First-principles data

At the SevenNet-l3i5 (machine-learned potential) level, MgCuP (space group P63mc) shows a volume of 15 A^3/atom.
According to GGA-PBEsol, Y10PN (space group #10) has a volume of 28 A^3/atom.
According to r²SCAN, In2Al2NP3 (space group Pmm2) (-3% uniaxial strain along [010]) has a volume of 20 A^3/atom.
According to r²SCAN, AgPd (space group #129) (4 + 4 superlattice) has a volume of 16 A^3/atom.
At the r²SCAN level, Mg2RuGa (space group #194) shows a volume of 18 A^3/atom.
According to GAM, Pb2SeS (space group #12) has a volume of 31 A^3/atom.
According to r²SCAN, K2CaCdBiSb (space group #24) has a volume of 36 A^3/atom.
At the GGA-PBEsol level, Pt2AuCu5 (space group #139) shows a volume of 13 A^3/atom.